PBEsol gives BaMn2NAs in I4mm, No. 107 (remark: without LO-TO splitting) a maximum zone-center phonon frequency (no LO-TO splitting) of 426 cm^-1.